Crystal; Case; Theory; Remark; Result
single Ru_Si defect 1.9 Å beneath the Si-terminated PtSi(011) surface; c > a > b cell setting, Ru does not stay on the site when relaxed; rev-vdW-DF2; "this method missed its lab check on pure metals; a whole plane shifted sideways, so it may depend on the slab's size; metastable, as a structure with a displaced host atom lies lower"; "substitution energy E_sub (Ru on the Si site, elemental solid reference states) 2.31 eV; energy of the impurity at this site relative to the same kind of site 5.1 Å deep (negative means more stable here) -0.42 eV"
S substituting for one Ta atom at a depth of 1.2 Å in Si-terminated TaSi2(10-12); optimized geometry has S off its nominal site; rev-vdW-DF2; "this method missed its lab check on pure metals; metastable, as the impurity lies lower away from the site"; "substitution energy of S for Ta (S referenced to gas-phase H2S minus H2, Ta to solid Ta) 1.24 eV; energy of the impurity at this site relative to the same kind of site 4.2 Å deep (negative means more stable here) -2.53 eV"
O substituting for one Al atom at a depth of 4.2 Å in Al/Ni-terminated NiAl(110); optimized geometry has O off its nominal site; rev-vdW-DF2; this method missed its lab check on pure metals; substitution energy of O for Al (O referenced to gas-phase H2O minus H2, Al to solid Al) 3.42 eV
single W_Si defect 4.5 Å beneath the Si-terminated CoSi2(111) surface; -; BEEF-vdW on rescaled rev-vdW-DF2 geometries; "the same calculation in rev-vdW-DF2 missed its lab check on pure metals; the thin clean slab is slightly more stable with its upper planes slid"; "substitution energy E_sub (W on the Si site, elemental solid reference states) 0.92 eV; energy of the impurity at this site relative to the same kind of site 6.1 Å deep (negative means more stable here) 0.02 eV"
Hf in place of one Mo atom 2.1 Å below the Mo(110) surface; -; rev-vdW-DF2; this method missed its lab check on pure metals; "substitution energy E_sub (Hf on the Mo site, elemental solid reference states) -0.43 eV; energy of the impurity at this site relative to the same kind of site 4.4 Å deep (negative means more stable here) 0.07 eV"
Al(111) with one top-layer Al atom replaced by O; optimized geometry has O off its nominal site; rev-vdW-DF2; "this method missed its lab check on pure metals; metastable, as the impurity lies lower away from the site"; "substitution energy of O for Al (O referenced to gas-phase H2O minus H2, Al to solid Al) -1.11 eV; energy of the impurity at this site relative to the same kind of site 4.7 Å deep (negative means more stable here) -0.34 eV"
single P_Al defect 1.1 Å beneath the Al-terminated Al3Ta(110) surface; -; BEEF-vdW on rescaled rev-vdW-DF2 geometries; the same calculation in rev-vdW-DF2 missed its lab check on pure metals; "substitution energy E_sub with PH3 gas minus 3/2 H2 as the P reservoir and solid Al as the Al reservoir 0.28 eV; energy of the impurity at this site relative to the same kind of site 4.0 Å deep (negative means more stable here) -0.10 eV"
Mg substituting for one Nb atom at a depth of 4.1 Å in Si-terminated NbSi2(10-12); -; rev-vdW-DF2; this method missed its lab check on pure metals; substitution energy E_sub (Mg on the Nb site, elemental solid reference states) 2.83 eV
single F-for-Cu substitution 1.0 Å under the terminating Al plane of θ-CuAl2(001); optimized geometry has F off its nominal site; BEEF-vdW on rescaled rev-vdW-DF2 geometries; the same calculation in rev-vdW-DF2 missed its lab check on pure metals; "E_sub (F from HF(g) − ½H2(g), Cu to Cu(s)) -0.70 eV; energy of the impurity at this site relative to the same kind of site 3.5 Å deep (negative means more stable here) -1.53 eV"
O_Ru defect 4.2 Å beneath the Al/Ru-terminated (110) surface of RuAl; optimized geometry has O off its nominal site; rev-vdW-DF2; this method missed its lab check on pure metals; substitution energy of O for Ru (O referenced to gas-phase H2O minus H2, Ru to solid Ru) 2.32 eV
W replacing one Si atom in the outermost atomic layer of the Si-terminated (112) surface of tetragonal MoSi2; -; RPBE on rescaled rev-vdW-DF2 geometries; the same calculation in rev-vdW-DF2 missed its lab check on pure metals; "substitution energy E_sub (W on the Si site, elemental solid reference states) 2.58 eV; energy of the impurity at this site relative to the same kind of site 4.4 Å deep (negative means more stable here) 0.14 eV"
substitutional In atom in the topmost atomic layer of the stepped Ru(10-15) surface; -; RPBE on rescaled rev-vdW-DF2 geometries; the same calculation in rev-vdW-DF2 missed its lab check on pure metals; "substitution energy E_sub with InH3 gas minus 3/2 H2 as the In reservoir and solid Ru as the Ru reservoir -3.32 eV; energy of the impurity at this site relative to the same kind of site 3.9 Å deep (negative means more stable here) -2.59 eV"